Pb3PO4F3 (P1, no. 1) | SevenNet-0 (machine-learned potential) | Hill shear modulus: 10.92 GPa | Hill Young's modulus E_H: 26.88 GPa | Poisson's ratio (Voigt–Reuss–Hill average): 0.230 | isotropic aggregate V_P: 2.308 km/s | polycrystalline shear wave velocity: 1.366 km/s | Θ_D (elastic): 166.1 K